Simulation summary

The (0 0 1) face of cadmium metagermanate (#15) (5.3 Å film) was studied in mBEEF, where its ionization energy equals 6.4 eV.
Measurements on KBr (Fm-3m) find an ionisation energy of 8.37 eV (photoelectric threshold). Within HSE06, the (0 0 1) face of B1 potassium bromide (19.7 Å film) is found to have an ionization energy of 6.8 eV.
The (1 1 0) face of As1 La1 Pt1 (#109) (5.9 Å film) was studied in r²SCAN+SOC, where its ionization energy equals 3.6 eV.
Within r²SCAN+rVV10, the (1 0 0) face of Cr1 F6 In1 Sc1 (#5) (8.7 Å film) is found to have an ionization energy of 5.2 eV.
The (11-20) face of Al2 As1 B3 P4 (#160) (3.5 Å film) was studied in r2SCAN, where its ionization energy equals 5.5 eV.
Within rVV10, a two-dimensional crystal of F6 Mg1 Mo1 (#12) (1 layer) is found to have an ionization energy of 6.4 eV.
Within rVV10, a two-dimensional crystal of As1 Bi1 Se3 (#160) (3 layers) is found to have an ionization energy of 5.7 eV.
Within HSE06, the (1 1 1) face of carbon (#227) (10.3 Å film, hydrogen-capped) is found to have an ionization energy of 4.1 eV.
Within HSE06, the (0 1 0) face of Al1 Ba2 P1 Si1 (#11) (17.3 Å film) is found to have an ionization energy of 3.2 eV.
Within HISS, the (0 1 0) face of As2 In5 N1 P2 (#8) (4.1 Å film) is found to have an ionization energy of 6.0 eV.
The (10-10) face of Cd2 Mg1 Se3 (#164) (10.3 Å film) was studied in HSE06, where its ionization energy equals 5.4 eV.
Within HSE06, the (100) surface of K2CdGeSe4 (I-4) (7.5 Å film) is found to have an ionization energy of 5.9 eV.
V_Br^× in a sheet of Br2 F1 Y1 (36-atom cell) was studied in r2SCAN (remark: doubtful), where its ionization energy equals 3.9 eV.
Within LDA, the (1 0 0) face of Br2 Cl4 Cs2 Te1 (#139) (11.3 Å film) is found to have an ionization energy of 6.5 eV.
The (0 1 0) face of Ga1 O3 V1 (#63) (12.1 Å film) was studied in LDA+U (remark: not the ground state), where its ionization energy equals 5.2 eV.
The (0 1 0) face of La2 O6 Sc1 Ti1 (#14) (8.5 Å film) was studied in r2SCAN, where its ionization energy equals 2.9 eV.
The (1 0 0) face of Br1 I2 Na3 (#71) (11.0 Å film) was studied in rSCAN, where its ionization energy equals 6.0 eV.
The (010) surface of MgCdHgS3 (Imm2) (10.3 Å film) was studied in HSE06, where its ionization energy equals 6.4 eV.
Within rev-vdW-DF2, the (1 0 0) face of As4 Cd2 Ge1 Sn1 (#82) (15.1 Å film) is found to have an ionization energy of 4.7 eV.
Within PBEsol, the (11-20) surface of SrPtO3 (R-3) (8.3 Å film) is found to have an ionization energy of 4.5 eV.
Within vdW-DF-cx, the (1 0 0) face of Ba1 Se4 Ti1 Zn1 (#125) (4.1 Å film) is found to have an ionization energy of 5.5 eV.
The (1 1 0) face of N2 Si1 (#205) (4.7 Å film) was studied in HSE06, where its ionization energy equals 5.8 eV.
Within r2SCAN, the (0 1 0) face of KCO2H (#63) (10.2 Å film) is found to have an ionization energy of 6.5 eV.
A sheet of Cu2SnBr6 (R-3) (2 layers) was studied in r²SCAN+D3(BJ), where its ionization energy equals 6.0 eV.
Within r²SCAN+D3(BJ)-ATM, a two-dimensional crystal of I2 O1 Th1 (#160) (2 layers) is found to have an ionization energy of 6.1 eV.
The (1 0 0) face of Cs1 Cu1 Na2 S2 (#139) (9.9 Å film) was studied in r2SCAN, where its ionization energy equals 3.6 eV.
The (11-20) surface of SrCuAs (P-6m2) (4.2 Å film) was studied in LDA, where its ionization energy equals 3.3 eV.
Within HISS, the (0 0 1) face of O5 Ti1 V2 (#63) (4.9 Å film) (remark: doubtful: this k-mesh is coarse for a metal) is found to have an ionization energy of 5.7 eV.
The (0 1 0) face of As3 B2 In2 P1 (#8) (7.5 Å film) was studied in HSE06, where its ionization energy equals 4.7 eV.
The (010) surface of YWN3 (C2/m) (7.1 Å film) was studied in PBEsol, where its ionization energy equals 4.7 eV.
The (100) surface of KScRu2O6 (Imm2) (11.3 Å film) was studied in HSE06, where its ionization energy equals 5.7 eV.
The (1 1 0) face of Ge2 Se2 Sn1 Te1 (#36) (11.4 Å film) was studied in LDA, where its ionization energy equals 4.8 eV.